Simulation summary

Task: estimate the r²SCAN result for LiGe in I41/amd.
Answer: intermediate principal plasma energy normalized to the largest 1, solar absorptance of a flat surface 38 %, visible light transmission (VLT) at 10 nm film thickness 17 %, negative of the ratio of the real to the imaginary part of the permittivity at 633 nm 0.00, R at 633 nm 56 % and variation of reflectance R with polarisation at 633 nm 11 points